{"formula": "Ag7Rh", "sg": "Fm-3m", "xc": "HSE06", "electronic density of states near the Fermi level (within about 0.4 eV) [states/eV per atom]": 0.302, "arithmetic mean of the Voigt and Reuss shear moduli [GPa]": 31.79, "isotropic Young's modulus in the Voigt–Reuss–Hill (VRH) scheme [GPa]": 86.59, "C11 [GPa]": 159.0, "C12 [GPa]": 61.12, "C13 [GPa]": 93.19}
{"formula": "Al2AgBa", "sg": "R-3m", "case": "constrained to the BaAgZn2 lattice", "xc": "r²SCAN", "electronic density of states near the Fermi level (within about 0.2 eV) [states/eV per atom]": 0.787, "average Fermi velocity [10⁵ m/s]": 3.925}
{"formula": "C5FeO5", "sg": "C2/c", "case": "at 1 GPa", "xc": "rVV10", "remark": "doubtful: two programs disagree under rVV10", "conduction-band effective mass [m₀]": 4.45}
{"formula": "LiAlSiGeO6", "sg": "P2", "case": "+1% biaxial strain in the (010) plane", "xc": "evGW0@r2SCAN", "calculated band gap [eV]": 7.89}
{"formula": "HfO2", "sg": "Pbcn", "case": "+1.5% [001] uniaxial strain, lateral dimensions fixed", "xc": "DD-RSH-CAM", "calculated band gap [eV]": 7.36, "lab value": "unstrained HfO2 (phase not stated): band gap = 5.5 eV (bulk)"}
{"formula": "Li7TaO6", "sg": "R3", "xc": "evGW0@r2SCAN", "calculated minimum direct band gap [eV]": 7.629}
{"formula": "Rh2SrSiGe", "sg": "P4/nmm", "xc": "GGA-PBEsol", "remark": "without LO-TO splitting", "top zone-centre optical mode [1/cm]": 378}
{"formula": "Sr4Ag6AlGa", "sg": "Fmm2", "xc": "PET-OMAD-S (machine-learned potential)", "formation energy [eV per atom]": -0.26}
{"formula": "InB3P3As", "sg": "Cm", "case": "under biaxial strain of -1% in the (001) plane", "xc": "PET-OMat-S (machine-learned potential)", "energy relative to the unstrained structure [meV per atom]": 1.940, "mean in-plane normal stress in the tension-positive convention [GPa]": -2.048}
{"formula": "Cu4CoNb", "sg": "F-43m", "xc": "r²SCAN", "remark": "doubtful: a missing or small moment may come from starting with too little spin, or none", "electronic density of states near the Fermi level (within about 0.2 eV) [states/eV per atom]": 0.379, "arithmetic mean of the Voigt and Reuss shear moduli [GPa]": 73.77, "isotropic Young's modulus in the Voigt–Reuss–Hill (VRH) scheme [GPa]": 196.6, "C11 [GPa]": 316.9, "C12 [GPa]": 134.9, "C44 [GPa]": 64.10}
{"formula": "CuHf2Sb3", "sg": "P-4m2", "xc": "LDA", "remark": "doubtful: the k-mesh, or the interpolation on it, may be too coarse", "electronic density of states near the Fermi level (within about 0.2 eV) [states/eV per atom]": 0.559}
{"formula": "Cu3AsCl3", "sg": "Pm", "xc": "HSE06", "formation energy [eV per atom]": -0.43}
{"formula": "Al3Co3Si", "sg": "R-3m", "xc": "HSE06", "formation energy [eV per atom]": -0.37}
{"formula": "Pt2B", "sg": "P63/mmc", "xc": "MACE-MPA-0 (machine-learned potential)", "bulk modulus [GPa]": 199}
{"formula": "Al3Au7", "sg": "C2/m", "xc": "GGA-PBEsol", "formation energy [eV per atom]": -0.29}
{"formula": "LaCuCoP2", "sg": "I-4m2", "xc": "r²SCAN", "remark": "doubtful: it relaxed to a cell whose proportions differ from the given one's by over 8%", "mean atomic volume [Å³/atom]": 16.4}